Within r2SCAN+rVV10, an MFM capacitor at 0 V (ferroelectric: Pca21 Hf0.5Zr0.5O2 (111), both electrodes: Pt (111)) (6 cation planes thick, ordered alloy, fcc Pt strained to fit the film, abrupt single-domain model, polarization counted from cubic fluorite, with 1 O removed for each outermost cation at its top interface, polarized toward the top interface, at the interface that the polarization points toward) (remark: not checked against measurements; an electrode reconstructed; the film became polar in the plane at an interface) is found to have a vertical distance between the outermost film cations and the electrode's surface plane of 2.09 Å, a rumpling of the electrode's first atomic plane of 0.79 Å and a Bader charge per unit area of the electrode half nearer the interface of -8.66 e/nm².
a shorted MIM structure with nitrogen-terminated TiN(111) plates and a (100)-oriented P42/nmc Hf0.5Zr0.5O2 dielectric (8 cation planes thick, ordered alloy, clamped to the polar phase's lattice, pseudocubic indices, fourfold axis in the plane along the polar phase's long axis, rock-salt TiN strained to fit the film, abrupt single-domain model, at the narrower of its two interfaces) was studied in r2SCAN+rVV10 (remark: not checked against measurements; the film didn't stay uniform, so its phase and any polarization are only the starting ones; an electrode reconstructed; the film reconstructed here), where its vertical distance between the outermost film cations and the electrode's surface plane equals 2.94 Å, its rumpling of the electrode's first atomic plane equals 0.27 Å, its Bader charge per unit area of the electrode half nearer the interface equals -0.06 e/nm², its average Bader charge per O atom in the film's outermost O layer equals -1.29 e and its furthest extent of the film's oxygen beyond its last cation layer towards the electrode equals 0.74 Å.
Within r2SCAN+rVV10, an MFM capacitor at 0 V (ferroelectric: Pca21 ZrO2 (111), both electrodes: Pd (111)) (6 cation planes thick, fcc Pd strained to fit the film, abrupt single-domain model, polarization counted from cubic fluorite, at the interface that the polarization points away from) (remark: not checked against measurements) is found to have a vertical distance between the outermost film cations and the electrode's surface plane of 2.96 Å, a rumpling of the electrode's first atomic plane of 0.16 Å, a Bader charge per unit area of the electrode half nearer the interface of 0.66 e/nm², an average Bader charge per O atom in the film's outermost O layer of -1.23 e and a furthest extent of the film's oxygen beyond its last cation layer towards the electrode of 1.07 Å.
Within r2SCAN+rVV10, (111)-oriented polar orthorhombic Hf0.5Zr0.5O2 (space group Pca2_1) between short-circuited (0001)-oriented ruthenium electrodes (6 cation planes thick, ordered alloy, hcp Ru strained to fit the film, abrupt single-domain model, polarization counted from cubic fluorite, with Zn in place of all the outermost cations and 1 O removed for each outermost cation at its top interface, polarized away from the top interface, at the interface that the polarization points away from) (remark: not checked against measurements; the film reconstructed here) is found to have a vertical distance between the outermost film cations and the electrode's surface plane of 2.37 Å, a rumpling of the electrode's first atomic plane of 0.12 Å and a Bader charge per unit area of the electrode half nearer the interface of 1.39 e/nm².
Within r2SCAN+rVV10, a polar o-phase (Pca21) Hf0.5Zr0.5O2 (001) layer between two grounded Si-terminated CoSi2 (001) contacts (8 cation planes thick, ordered alloy, fluorite-type CoSi2 strained to fit the film, abrupt single-domain model, polarization counted from cubic fluorite, with 1/2 F added for each outermost cation at its top interface, polarized toward the top interface, at the interface that the polarization points away from) (remark: not checked against measurements; the electrode is strained by up to 5.1%) is found to have a vertical distance between the outermost film cations and the electrode's surface plane of 2.85 Å, a rumpling of the electrode's first atomic plane of 0.10 Å, a Bader charge per unit area of the electrode half nearer the interface of 4.01 e/nm², an average Bader charge per O atom in the film's outermost O layer of -1.50 e and a furthest extent of the film's oxygen beyond its last cation layer towards the electrode of 1.22 Å.
a slab of hexagonal wurtzite Al0.67Sc0.33N(0001) in contact on both sides with the (0001) surface of short-circuited ruthenium electrodes (8 cation planes thick, ordered alloy with zigzag chains of the rarer cation, hcp Ru strained to fit the film, abrupt single-domain model, with 1/3 N removed for each outermost cation at its top interface, polarized toward the top interface, at the interface that the polarization points toward) was studied in r2SCAN+rVV10 (remark: not checked against measurements), where its vertical distance between the outermost film cations and the electrode's surface plane equals 2.33 Å, its rumpling of the electrode's first atomic plane equals 0.19 Å, its Bader charge per unit area of the electrode half nearer the interface equals -6.63 e/nm², its average Bader charge per N atom in the film's outermost N layer equals -2.23 e and its furthest extent of the film's nitrogen beyond its last cation layer towards the electrode equals -0.56 Å.
a shorted capacitor of wurtzite Al0.67Sc0.33N (0001) on Mo(110) and under Ru(0001) (8 cation planes thick, ordered alloy with zigzag chains of the rarer cation, bcc Mo and hcp Ru strained to fit the film, abrupt single-domain model, polarized away from the top interface, at the interface that the polarization points toward) was studied in r2SCAN+rVV10 (remark: not checked against measurements), where its vertical distance between the outermost film cations and the electrode's surface plane equals 2.59 Å, its rumpling of the electrode's first atomic plane equals 0.46 Å, its Bader charge per unit area of the electrode half nearer the interface equals -3.21 e/nm², its average Bader charge per N atom in the film's outermost N layer equals -2.21 e and its furthest extent of the film's nitrogen beyond its last cation layer towards the electrode equals -0.28 Å.
Within r2SCAN+rVV10, a shorted capacitor of tetragonal (P4mm) PbZr0.5Ti0.5O3 (001) between Ru(0001) electrodes (11 cation planes thick, ending in (Zr,Ti)O2, ordered alloy, hcp Ru strained to fit the film, abrupt single-domain model, at the interface that the polarization points toward) (remark: not checked against measurements) is found to have a vertical distance between the outermost film cations and the electrode's surface plane of 2.36 Å, a rumpling of the electrode's first atomic plane of 0.29 Å, a Bader charge per unit area of the electrode half nearer the interface of -1.15 e/nm², an average Bader charge per O atom in the film's outermost O layer of -1.26 e and a furthest extent of the film's oxygen beyond its last cation layer towards the electrode of 0.07 Å.